{"compound": "ZnCrTi(PO₄)₃", "space_group": "R3c", "method": "r2SCAN+U", "compression modulus [GPa]": 150}